Simulation summary

With WC, we obtain for AuCaBaSb (#216) a calculated band gap of 0.50 eV. With DFT-PBEsol, we obtain for AuSn2 (Pnnm) (+4.5% biaxial strain in the (010) plane, other dimensions held) a lowest optical phonon at the zone centre (negative if imaginary) of 41.70 cm⁻¹. Calculations on ZnNiNa2O4 (#10) (-2.4% uniaxial strain along [100]) with DFT-r2SCAN yield a density of states within about 0.2 eV of the Fermi level of 0.294 states/eV per atom, an energy relative to the unstrained cell of 3.894 meV/atom and a uniaxial stress, positive in tension of -5.141 GPa. With DFT-PBEsol, we obtain for SnLi2MgSSe3 (#8) a mean electron effective mass of 0.24 electron masses. With HSEsol, we obtain for Hf2Mo3Pt (R-3m) a volume of 17.1 Å³ per atom. With DFT-PBEsol, we obtain for AuSr2Sb (#225) a formation energy of -0.91 eV per atom. Calculations on MgZn5S4Se2 (P3m1) (+2% biaxial strain in the (0001) plane) with DFT-r2SCAN yield a lowest optical phonon at the zone centre (negative if imaginary) of 36.93 cm⁻¹, a mean electronic relative permittivity of 5.389, a long-wavelength refractive index (mean over directions) of 2.321 and a birefringence (extraordinary less ordinary index) of -0.031. With DFT-PBEsol, we obtain for WBaSe4 (#141) (+2% biaxial strain in the (001) plane) (remark: without LO-TO splitting) a highest zone-center phonon frequency of 316 cm⁻¹. Calculations on ZrNbSi (Ima2) with DFT-PBEsol yield a resistivity at 300 K of 28.2 μΩ cm. Calculations on AuNi5 (#123) with PET-OMat-S (machine-learned potential) yield a shear modulus (Hill average) of 63.09 GPa, a Young's modulus (Hill average) of 170.1 GPa, an elastic constant C11 of 279.8 GPa, an elastic constant C12 of 131.7 GPa, an elastic constant C13 of 167.1 GPa and an elastic constant C33 of 201.4 GPa. With PET-OMAD-S (machine-learned potential), we obtain for Ti2AgB2 (Cmmm) a volume of 11.7 Å³ per atom. With PET-OMat-S (machine-learned potential), we obtain for Mo3N2 (#167) a lowest optical phonon at the zone centre (negative if imaginary) of 127.6 cm⁻¹. Calculations on Hg3CdSeTe3 (#38) with DFT-r2SCAN yield a volume of 33.9 Å³ per atom. With r2SCAN+rVV10, we obtain for Ga4PAsSb2 (#160) (at 1.5 GPa) a density of states within about 0.2 eV of the Fermi level of 0.018 states/eV per atom. With DFT-r2SCAN, we obtain for Ga2Mg2CaN4 (#8) (remark: without LO-TO splitting) a highest zone-center phonon frequency of 750 cm⁻¹. With WC, we obtain for GaPt2Ag (#139) a volume of 15.2 Å³ per atom.